Computed values

Ba2Y2O5 in C2/m, iodine interstitial by r2SCAN -> volume change on inserting one I atom 86.4 Å^3, change in total magnetic moment of the cell on adding one I atom 1 μB